rVV10 run on I2 Sn1 [R-3m] finished: volume = 41.6 Å³/atom
PBE run on ordered PtSe0.5S1.5, two-dimensional structure (remark: doubtful) finished: electron affinity = 4.68 eV
PBE run on Ca1 Ga1 N1 [P4/nmm], Mg dopant on a Ca site, substitution level 1/8 finished: lattice constant a = 3.550 Å, lattice constant c = 7.544 Å, mean distance from the doped site to its 5 nearest neighbours = 2.397 Å, change in volume per atom = -2.340 %
SevenNet-l3i5 (machine-learned potential) run on Mg3 S2 Se2 Zn1 [P4/mmm] (remark: doubtful: the cell and its end members may not have kept one structure) finished: energy of mixing from Mg3ZnS4 and Mg3ZnSe4 in the Pm-3m structure = 10.51 meV/atom
PBEsol run on Co1 Ni1 Si2 [Pmc21] finished: volume = 11.6 Å³/atom
PET-OMat-S (machine-learned potential) run on Ge1 Ni2 Pd2 Si3 [Pm] finished: shear modulus (Hill average) = 52.13 GPa, Young's modulus (Hill average) = 139.3 GPa, highest zone-centre vibration of the computed cell = 404.6 cm⁻¹, energy of mixing from Ni4GeSi3 and Pd4GeSi3 in the Pm structure = 44.88 meV/atom
BLYP run on Cd8S5Se3 [P3m1], I substituting for S (site 3 of 5), 1 in 15 (remark: doubtful: it includes the strain energy of another functional's geometry) finished: substitution energy = 0.82 eV
MACE-MPA-0 (machine-learned potential) run on Ge2 Sb2 Se5 [Cm] finished: volume = 28.1 Å³/atom
PBE run on Ga1 In2 Sb3 (100) surface [I-4m2], 4.6 Å thin film finished: electron affinity = 4.03 eV
HSE03 run on GeSb2Se2Te2 [R3m], sheet, 1 layer (remark: doubtful) finished: ionization energy = 6.11 eV
PBE+D3(BJ) run on Sb4SSeTe4 [Pm], sheet, 1 layer (remark: doubtful) finished: ionization energy = 5.55 eV
PET-OMat-S (machine-learned potential) run on ordered W0.25Mo0.75 [P4/mmm] finished: volume = 15.9 Å³/atom
PBE+D3(BJ) run on MoSeTe [R3m], sheet, 2 layers finished: cleavage energy = 0.65 J/m2
LDA run on As2 In4 P1 Sb1 [P-42m] finished: volume = 28.4 Å³/atom
LDA run on Co2Si-type Ni2Ge finished: density of states within about 0.4 eV of the Fermi level = 0.464 states/eV per atom
PBE run on Mn1 Ni1 Te4 Zr12 [P-62m] finished: volume = 21.3 Å³/atom
SCAN run on Ni1 S1 (101) surface [P42/mmc], 14.2 Å thin film finished: work function = 5.64 eV
AM05 run on ordered Mg0.5Zn0.5Se (11-20) surface [P3m1], 6.1 Å thin film finished: electron affinity = 3.29 eV
PBE run on Ca1 Cl2 (110) surface [Fm-3m], 9.4 Å thin film (remark: doubtful: it includes the strain energy of another functional's geometry) finished: surface energy = 0.20 J/m2
PBEsol run on Ge2 La1 Pd2 (100) surface [I4/mmm], 6.5 Å thin film finished: work function = 3.98 eV
LDA run on ordered Ga0.5Al0.5N [P3m1] finished: calculated band gap = 2.69 eV
PBEsol run on Ag2 Ba1 S4 Sn1 (010) surface [I222], 7.1 Å thin film finished: electron affinity = 4.02 eV
rev-vdW-DF2 run on Al1 Se1 [C2/m], two-dimensional structure, 1 layer thick finished: hole mass (harmonic mean over directions) = 0.812 m_e
SCAN run on HfPt2S6 [P-31m], sheet, 2 layers finished: ionization energy = 6.35 eV